Computed values

- HfPt2S2Se4 (P3m1), Cl on the S site (next to 3 Hf), 1 in 8: r2SCAN (remark: doubtful: it includes the strain energy of another functional's geometry) substitution energy 0.2 eV
- Sc5BiTe4 (Immm): r2SCAN density of states within about 0.4 eV of the Fermi energy 0.724 states/eV per atom
- OsO2Cl2, 2D slab: LDA WF 7.1 eV
- Tl3In2I5 (C2/m): LDA (remark: doubtful) orientationally averaged effective hole mass (harmonic average) 0.384 mₑ
- Mg2CdHgSe4 (I-42m), Bi on the Hg site, 1 in 4: r2SCAN+rVV10 substitution energy 1.6 eV
- NiAl4 (I4/mmm), (110) surface, 7.8 Å film: SOGGA WF 4.5 eV
- TlNO2 (P3_121): r2SCAN electron effective mass m* 1.05 mₑ
- Zr2Co6B (Fm-3m), Fe on the Co site, 1 in 24: r2SCAN density of states within about 0.4 eV of the Fermi energy 0.416 states/eV per atom, spin polarization near the Fermi level -61.76 %, total spin magnetic moment of the cell 12.31 μB, highest spin moment of any atom 1.456 μB